DFT results

Calculations on ordered Mg₀.₅Zn₀.₅S₀.₅Se₀.₅ (space group Pm, No. 6) with HSE06 hybrid DFT yield a calculated largest energy gap near the Fermi level of 3.045 eV and a calculated energy gap between occupied and unoccupied states of 3.045 eV. With PET-OMat-S (machine-learned potential), we obtain for MnFe₄Pt₂Ni₃ (space group P4mm, No. 99) a ΔHf of -0.10 eV atom⁻¹.